We ran PBEsol on HSE06 geometries on the Li_Ga-Fe_Ga associate in alpha-GaN (charge -1, spin 3, about Cs symmetry, nucleus: Ga with 4 N at 1.93 to 1.95 Å, 3.19 Å from the atom with the most spin, mean of 2 alike) (remark: a state with opposed spins is lower; not HSE06's ground state; not a gapped ground state in this method; the isotropic part lacks core polarization) and found that its ⁶⁹Ga isotropic hyperfine coupling is -3.54 MHz and its axial hyperfine coupling constant b of ⁶⁹Ga (with A∥ = a + 2b) is 0.72 MHz.